{"compound": "monoclinic In3PAs2", "space_group": "#8", "method": "GFN1-xTB (tight binding)", "average volume per atom [Å3/atom]": 27.5}
{"compound": "cubic FeAg3 intermetallic", "space_group": "#221", "method": "WC", "remark": "not the ground state", "average volume per atom [Å3/atom]": 16.0}
{"compound": "monoclinic Ti6TeS", "space_group": "#6", "method": "DFT (LDA)", "remark": "doubtful: it includes the strain energy of another functional's geometry", "energy relative to the Amm2 ordering with 0% unlike pairs [meV atom⁻¹]": -3.949}
{"compound": "orthorhombic strontium manganese iridium arsenide SrMnIrAs2", "space_group": "#22", "system": "+1.6% uniaxial strain along [001]", "method": "DFT-r2SCAN", "average volume per atom [Å3/atom]": 20.4}
{"compound": "orthorhombic MgCd3Se3Te", "space_group": "#38", "method": "DFT-r2SCAN", "bulk modulus [GPa]": 48}
{"compound": "monoclinic Co3CuNi4 intermetallic", "space_group": "#10", "method": "GAM", "N(E) within ~0.2 eV of EF [states/eV per atom]": 1.129, "spin polarization around the Fermi energy [%]": -74.88, "largest single-site spin moment (m_max) [μ_B]": 1.856}
{"compound": "Ruddlesden–Popper Sr3Ti2O7", "space_group": "I4/mmm", "system": "-3% biaxial strain in the (110) plane", "method": "rigid-ion Morse (force field)", "total energy per atom referenced to zero strain [meV atom⁻¹]": 23.30, "average in-plane normal stress (+ tensile, − compressive) [GPa]": -9.969}
{"compound": "cubic iron nickel sulfide FeNi3S4", "space_group": "#215", "system": "+3% biaxial strain in the (001) plane", "method": "MACE-MPA-0 (machine-learned potential)", "average volume per atom [Å3/atom]": 17.3}
{"compound": "Rh3Pb2S2", "space_group": "R-3m", "system": "-1.6% biaxial strain in the (0001) plane", "method": "DFT-r2SCAN", "N(E) within ~0.2 eV of EF [states/eV per atom]": 0.468, "total energy per atom referenced to zero strain [meV atom⁻¹]": 5.810, "average in-plane normal stress (+ tensile, − compressive) [GPa]": -3.311}
{"compound": "monoclinic HI3", "space_group": "#11", "system": "at 4.5 GPa", "method": "HSE06+D3", "computed Eg^dir [eV]": 0.997}
{"compound": "cubic strontium nitride hydride (Sr2NH)", "space_group": "#227", "system": "on the lattice of Sr2NF", "method": "r²SCANh", "computed Eg^dir [eV]": 2.538}
{"compound": "Ba2MnB2O6", "space_group": "C2/m", "system": "spins ferromagnetic", "method": "vdW-DF-cx", "conduction-band effective mass [mₑ]": 3.58}